Simulation summary

the reaction Ru(acac)2(CO)2* → Ru(acac)(CO)2* + acac* on Ru(0001), acac: acetylacetonate by r2SCAN+rVV10//rev-vdW-DF2 (remark: the same calculation in rev-vdW-DF2 missed its lab check; DFT didn't follow the whole path) => E_TS − E_IS, with the adsorbed reactant as initial state 0.76 eV, transition-state energy relative to the gas-phase reactant -2.94 eV
the reaction Hacac* → acac* + H* on Si-terminated IrSi(011) (axes b < a < c), Hacac: acetylacetone (enol), acac: acetylacetonate by RPBE//rev-vdW-DF2 => E_TS − E_IS, with the adsorbed reactant as initial state 0.34 eV, transition-state energy relative to the gas-phase reactant 0.04 eV